- O on a fourfold site next to Nb and Si in HfO2 at a relative chemical potential Δμ(O) of −3 eV: hybrid DFT (HSE06) (remark: Fermi level 2 eV below the conduction edge) ΔE_f 2.64 eV